Computed values

Within DFT (r2SCAN), a copper atom occupying an iron lattice site (CuFe) in Fe4NbTi (space group No. 216) (site fraction 1/16) (remark: doubtful) is found to have a N(E) within ~0.4 eV of EF of 0.913 states/eV per atom, a near-EF spin polarization of -4.14 %, a net μ_spin per cell of 25.46 μB and a maximum site-projected spin moment of 2.432 μB.